r2SCAN meta-GGA predicts that Ag$_2$MgS$_4$Sn (space group P$\bar{4}$2m, No. 111) (remark: signs depend on the cell's orientation) has a bare electronic contribution to r$_{41}$ of -0.53 pm/V and a bare electronic contribution to r$_{63}$ of -0.59 pm/V.
r2SCAN and r2SCAN+rVV10 predicts that Hg$_2$MgSSe$_2$ (space group Cmc2$_1$, No. 36) (remark: signs depend on the cell's orientation) has a bare electronic contribution to r$_{33}$ of -3.65 pm/V, a bare electronic contribution to r$_{23}$ of 2.40 pm/V, a bare electronic contribution to r$_{42}$ of 2.40 pm/V, a bare electronic contribution to r$_{13}$ of 2.08 pm/V and a bare electronic contribution to r$_{51}$ of 2.09 pm/V.